(10-10)-oriented AuMg4PdPt2 surface in R-3m, 6.5 Å thick layer; r²SCAN; work function: 4.0 eV
Hf6MnPd4Ti in I4mm; SOGGA (remark: not the ground state); theoretical E_gap: 0.0 eV
(111)-oriented fcc Co surface, 8.0 Å thick layer; MVS; magnetic moment: 1.8 μ_B/atom
(100)-oriented Al11Cu surface in C2/m, 14.5 Å thick layer; r²SCAN; theoretical E_gap: 0.0 eV
CuIn4Pd15 in P4/mmm, neutral Pd vacancy (VPd) (site 3 of 6), 40-atom host supercell, chemical potentials taken from the elemental phases; GGA-PBEsol; energy of formation: 1.3 eV
AlIn3P4 in R-3m; LDA; density of states within about 0.4 eV of the Fermi energy: 0.450 states/eV per atom
(110)-oriented AuCuHfIn surface in F-43m, 4.6 Å thick layer; r²SCAN; work function: 4.2 eV
Hf3Zr3PdSb2 in P31m, neutral Hf-on-Zr antisite, 27-atom cell; r2SCAN+SOC; density of states within about 0.4 eV of the Fermi energy: 0.608 states/eV per atom
(010)-oriented CrV surface in Cmmm, 8.3 Å thick layer; r²SCAN; specific surface energy: 2.9 J/m²
CuMg2Y2 in Ibam; HSE; density of states within about 0.2 eV of the Fermi energy: 0.577 states/eV per atom
(10-10)-oriented Cl3CoTl surface in P6_3/mmc, 5.9 Å thick layer; HSE; largest local spin magnetic moment μ_spin: 2.701 μ_B
(10-10)-oriented Cu4LaSc surface in P6/mmm, 7.3 Å thick layer; r2SCAN+rVV10; work function: 3.9 eV
C3N4Ti2W5 in P3m1; HSE; density of states within about 0.4 eV of the Fermi energy: 0.272 states/eV per atom
(10-10)-oriented Ge2In3Mg3Ni surface in P-62m, 12.5 Å thick layer; GGA-PBEsol; density of states within about 0.2 eV of the Fermi energy: 0.351 states/eV per atom
Ga3AlP3Sb in P3m1, Zn substituting for Al (next to 3 P and 1 Sb), 1 in 6; optPBE-vdW (remark: doubtful: it includes the strain energy of another functional's geometry); substitution energy E_sub: 0.3 eV
orthorhombic LaO3Ti in Pnma, H incorporated on the O sublattice (HO) (4-fold site), 1/24 substitution; BEEF-vdW; density of states within about 0.4 eV of the Fermi energy: 0.551 states/eV per atom